DFT results

formula	space group	theory	real permittivity ε′ at 633 nm	imaginary part of the relative permittivity at 633 nm
Y3MgCu4	No. 166	r2SCAN meta-GGA	-2.9	9.8
Ca2IrPt3Sn4	P-4m2	r2SCAN meta-GGA	-8.4	17